- ZrCuSn (P63mc), +1.5% biaxial strain in the (0001) plane: DFT (PBEsol) (remark: doubtful) electronic DOS in a window of about ±0.2 eV centered on the Fermi energy 0.351 states/eV per atom
- Pt<sub>5</sub>Cu (Cmmm): SCAN+rVV10 electronic DOS in a window of about ±0.2 eV centered on the Fermi energy 0.855 states/eV per atom
- Cu<sub>4</sub>Sn (I4/m), +1.6% (001) biaxial strain: AM05 electronic DOS in a window of about ±0.2 eV centered on the Fermi energy 0.262 states/eV per atom, average of the two in-plane principal stresses (tension taken as positive) 1.178 GPa
- ZrWMoN<sub>2</sub> (Cc): hybrid DFT (HSE06) electronic DOS in a window of about ±0.2 eV centered on the Fermi energy 0.242 states/eV per atom
- HfSn<sub>2</sub> (Cmcm), -0.75% (001) biaxial strain: r2SCAN+rVV10 electronic DOS in a window of about ±0.2 eV centered on the Fermi energy 0.326 states/eV per atom
- TiMoS4 (R3m), -0.8% uniaxial strain along [1-100]: HSE06+D3(BJ) electronic DOS in a window of about ±0.2 eV centered on the Fermi energy 0.144 states/eV per atom, strain energy E<sub>s</sub> 0.672 meV per atom, axial stress under uniaxial loading (tensile positive) -1.599 GPa
- MgVGe (P4/nmm): r2SCAN+SOC electronic DOS in a window of about ±0.2 eV centered on the Fermi energy 0.527 states/eV per atom
- Ga<sub>3</sub>SeP<sub>2</sub> (Immm): PBEsol+U+SOC electronic DOS in a window of about ±0.2 eV centered on the Fermi energy 0.305 states/eV per atom
- Re<sub>3</sub>N (P-6m2): rVV10 electronic DOS in a window of about ±0.2 eV centered on the Fermi energy 0.449 states/eV per atom, mean magnitude of the group velocity on the Fermi surface 5.908 10⁵ m/s
- Zr<sub>2</sub>Mo (P-3m1), lattice fixed to that of Ta<sub>2</sub>Mo: BEEF-vdW electronic DOS in a window of about ±0.2 eV centered on the Fermi energy 1.325 states/eV per atom
- Mg3ZnAl3Ge2 (P-62m): DFT (PBEsol) electronic DOS in a window of about ±0.2 eV centered on the Fermi energy 0.273 states/eV per atom
- YZr<sub>2</sub>Al (P4/mmm): MS2 electronic DOS in a window of about ±0.2 eV centered on the Fermi energy 0.873 states/eV per atom
- InBiO<sub>2</sub> (P6<sub>3</sub>/mmc): r2SCAN+SOC electronic DOS in a window of about ±0.2 eV centered on the Fermi energy 0.157 states/eV per atom
- Ti<sub>8</sub>In (I4/mmm): DFT (LDA) electronic DOS in a window of about ±0.2 eV centered on the Fermi energy 1.305 states/eV per atom
- IrAgCu<sub>2</sub> (P2/m): BLYP electronic DOS in a window of about ±0.2 eV centered on the Fermi energy 0.769 states/eV per atom, mean magnitude of the group velocity on the Fermi surface 3.541 10⁵ m/s
- TiMo<sub>2</sub> (P4/nmm): DFT (PBEsol) electronic DOS in a window of about ±0.2 eV centered on the Fermi energy 1.030 states/eV per atom, Voigt–Reuss–Hill shear modulus 87.82 GPa, Hill-averaged Young's modulus 230.2 GPa, single-crystal elastic constant C11 385.5 GPa, single-crystal elastic constant C12 122.2 GPa, single-crystal elastic constant C13 126.8 GPa